HSE run on VH4O2Cl2 in C2/m, no. 12, Cl_i^×, 45-atom simulation cell, with respect to the elemental phases (remark: not the ground state; doubtful: it includes the strain energy of another functional's geometry) finished: E_form = 0.64 eV
vdW-DF run on LaYSc2O6 (lanthanum yttrium scandium oxide) in Pmn21, no. 31, Sc_Y^×, 40-atom simulation cell, with respect to the elemental phases (remark: doubtful: it includes the strain energy of another functional's geometry) finished: E_form = 0.54 eV
GGA-PBEsol run on ZrNb2MoN4 (zirconium niobium molybdenum nitride) in P3m1, no. 156, N_i^×, 32-atom simulation cell, with respect to the elemental phases finished: E_form = 3.22 eV
r2SCAN+D3(BJ) run on BaInVF6 in P3m1, neutral F vacancy (site 1 of 2), 27-atom cell, from the pure elements finished: E_form = 5.29 eV
r²SCAN run on AcCoOsO6 (actinium cobalt osmium oxide) in P312, no. 149, V_O^×, 27-atom simulation cell, with respect to the elemental phases (remark: doubtful) finished: E_form = 3.35 eV
GGA-PBEsol run on HfGe2SiO8 in Pm, neutral Ge vacancy (site 1 of 2), 48-atom cell, from the pure elements (remark: doubtful) finished: E_form = 11.47 eV
MS1 run on Sc2TeSe in R-3m, neutral Te interstitial, 28-atom cell, from the pure elements (remark: doubtful: it includes the strain energy of another functional's geometry) finished: E_form = 3.57 eV
HSE run on MgLaPd2Ga intermetallic in I-4m2, no. 119, Ga_La^×, 25-atom simulation cell, with respect to the elemental phases (remark: doubtful: it includes the strain energy of another functional's geometry) finished: E_form = 1.84 eV
GGA-PBEsol run on ScPdSn intermetallic in P-62c, no. 190, Sc_Pd^× (10-fold site), 36-atom simulation cell, with respect to the elemental phases (remark: doubtful) finished: E_form = 2.74 eV
r²SCAN run on Y2ZrZn3 in P-3m1, neutral Zr-on-Y antisite, 36-atom cell, from the pure elements finished: E_form = 0.18 eV
PET-OMat-S (machine-learned potential) run on Zr4InC2S in P-6m2, no. 187, C_i^×, 32-atom simulation cell, with respect to the elemental phases finished: E_form = 1.92 eV
DFT-LDA run on Cd2HgZn3Se6 (cadmium mercury zinc selenide) in Cm, no. 8, V_Se^× (next to 2 Cd and 2 Zn), 36-atom simulation cell, with respect to the elemental phases (remark: doubtful: it includes the strain energy of another functional's geometry) finished: E_form = 2.88 eV